CoCu2Al4 in C2/m, (110) surface, 7.9 Å film; r2SCAN; mean nearest-neighbour (NN) spacing: 2.422 Å; extent of the slab's atomic coordinates along the surface normal: 6.765 Å; shortest interatomic distance: 2.303 Å
tetragonal rubidium sodium oxide (RbNaO) in P4/nmm, #129, (100) face, 6.1 Å slab; HSE06; mean nearest-neighbour (NN) spacing: 2.471 Å; extent of the slab's atomic coordinates along the surface normal: 5.214 Å; shortest interatomic distance: 2.204 Å
orthorhombic thallium iodide (TlI3) in Pnma, #62, (010) face, 9.3 Å slab; HSE06; mean nearest-neighbour (NN) spacing: 3.038 Å; extent of the slab's atomic coordinates along the surface normal: 7.104 Å; shortest interatomic distance: 2.831 Å
calcium platinum phosphide (Ca2PtP), (010) slab, thickness ≈ 9 Å, indices referred to the ordered cell, Ba substituted for the outermost Ca; PBEsol; mean nearest-neighbour (NN) spacing: 2.701 Å; thickness t measured between outermost atomic centres: 7.041 Å; distance from a substituted site to the nearest host atom in the film: 3.084 Å